DFT results

HSE06 gives Cd₄ZnSe₂Te₃ in Imm2 a theoretical band gap of 1.4 eV.